Simulation summary

Compound  Space group  Case  Functional  Surface energy σ [J m-2]
ZnAs₂  I4₁22  (411)-oriented surface  r²SCAN  0.53